DFT results

1. Cu₄Ge₂SeSTe₄ in #8: HSE12s+SOC theoretical band gap 0.0 eV
2. hafnium diphosphide (HfP₂) in #129: DFT-r2SCAN lowest optical phonon at the zone centre (negative if imaginary) 51.84 cm⁻¹
3. HgAgPS₄ in #7: r²SCAN+SOC (remark: doubtful: it includes the strain energy of another functional's geometry) formation energy -0.3 eV/atom
4. VTaN₂ in #36: PET-OMat-S (machine-learned potential) formation energy -1.2 eV/atom
5. Mg₂Li₂RbCsO₄ in #8: DFT-HSE06 theoretical band gap 4.8 eV
6. In4Se3S in R3m, at 1.5 GPa: r²SCAN+D3(BJ) lowest optical phonon at the zone centre (negative if imaginary) 24.54 cm⁻¹
7. Ni3In in P63/mmc, +1.5% biaxial strain in the (11-20) plane: AM05 density of states within about 0.2 eV of the Fermi level 1.206 states/eV per atom, spin polarisation near the Fermi level -35.89 %, largest spin moment on one atom 0.174 μB
8. α-elemental nitrogen in #205, external pressure of 3 GPa: PBEsol+D3(BJ) (remark: doubtful: the result may have an error that comes from the set-up or the analysis) lowest optical phonon at the zone centre (negative if imaginary) 10.39 cm⁻¹
9. BiLiCl₆ in #149: DFT-PBEsol volume 24 Å³/atom
10. ZrHf₂N in #65, under uniaxial strain of +2.4% in the [010] direction, other dimensions fixed: DFT-r2SCAN theoretical band gap 0.0 eV
11. ZnSnMg₂O₄ in #25: DFT-r2SCAN (remark: without LO-TO splitting) highest zone-center phonon 558 cm-1
12. CdCa₃O₄ in #47: DFT (LDA) mean electronic relative permittivity 4.375, long-wavelength refractive index (mean over directions) 2.092